Calculated properties

Mn2Sn3O8 in P63mc, temperature: 300 / Boltzmann equation in r2SCAN+U / average frequency-normalised phonon broadening at 300 K from r2SCAN+U Boltzmann transport calculations: 1.53 % / relative contribution of phonon coherences to the lattice thermal conductivity at 300 K (BTE, r2SCAN+U): 4.89 %
Zn3Al2Te6 in C2, (21-1) surface / DFT-r2SCAN / E_surf: 0.4 J m-2
orthorhombic Ca2Ge / r2SCAN, without spin-orbit coupling, over all directions / electron effective mass m*: 0.31 m₀
cubic In2Mn2O7 in Fd-3m / r2SCAN+U / shear elastic modulus: 110 GPa / Young's modulus E: 282 GPa
rhombohedral Ga2MgS4 in R-3m / r2SCAN+rVV10 / shear elastic modulus: 24 GPa / Young's modulus E: 62 GPa
In3AlP4 in I-42m / DFT-r2SCAN / ρ: 4.23 g/cm³ / energy above the convex hull of competing phases: 3 meV atom⁻¹ / cohesion energy: 3.51 eV per atom
hexagonal IrV2C in P63/mmc, spin-orbit: if heavy / Eliashberg theory (on r2SCAN's linear response, with PBEsol's spin-orbit correction) / clean-limit coherence length (r2SCAN, with any SOC correction): 886 nm / product λ⟨ω²⟩ of EPC constant and mean square phonon frequency in r2SCAN, with any SOC correction: 568 meV²
BaRh6Si4 in P-6m2 / DFT-r2SCAN / cell volume per atom: 15 Å^3/atom
monoclinic GeN2H4F2 in C2/m / DFT-HSE06 / calculated E_g (direct): 5.75 eV
orthorhombic GaKSb4 in Pnma, (001) surface / DFT-r2SCAN / E_surf: 0.4 J m-2
rhombohedral Sr4Se3 in R-3m / DFT-PBEsol / heat of formation: -1.7 eV per atom
FeTi2O5 in Cmcm, gap: own, wavelength: 589, thickness: 500 / r2SCAN+U with independent particles and r2SCAN+U's gap, at long wavelengths / long-wavelength refractive index (IPA): 2.345 / IPA birefringence Δn(0) in the static limit: 0.154